Task: estimate the optB88-vdW//rev-vdW-DF2 result for the reaction Mo((CH3)3CN)2* → Mo((CH3)3CN)* + (CH3)3CN* on Si-terminated hexagonal MoSi2(10-11) (remark: this method puts whole depositions too far uphill).
Answer: reaction energy for separately adsorbed reactants and products -0.44 eV

Task: estimate the PBEsol ΔSCF on r2SCAN geometries result for the complex formed by a hydrogen interstitial defect and a zirconium atom occupying a silicon lattice site (H_i–Zr_Si) in quartz (SiO2) in P3221, No. 154 (charge -1, atom: O with 1 Si at 1.63 Å and 1 Zr at 2.00 Å, 2.0 Å from the defect) (remark: such values missed their lab check).
Answer: O 1s core-level binding energy shift from the defect-free crystal -3.04 eV